Calculated properties

| formula | system | functional | remark | result |
|---|---|---|---|---|
| SiMe3(NMe2) adsorbed on amorphous InGaZnO4 with 6.9 OH per nm² | coverage 0.86 per nm², intact | r²SCAN+rVV10 | one small patch, and a learned potential made the glass; the surface is metastable, as it has a lower form | net Bader charge of the adsorbate 0.09 e; adsorption-induced vacuum level shift -0.30 eV |
| BPSG with an atomic ratio B:P:Si = 3:2:14 (modeled as Si28B6P4O75) | one NO molecule, at one cell's bottleneck, in a ring of 7 Si, 1 B, 3 P and 11 O atoms, centred 2.27 Å from the nearest atom of the undisturbed glass, closest contact O to O 2.57 Å | rev-vdW-DF2 on r²SCAN+rVV10 geometries | not checked against measurements; the glass is a bond-switching model; the search can miss sites where the gas takes an electron or reacts | ETS − E_gas for permeation (TS: highest point of the easiest path through the glass, gas: free-gas reference state) 0.39 eV; ETS − E_min for diffusion (TS: highest point of the easiest path through the glass, min: lowest-energy site) 0.69 eV |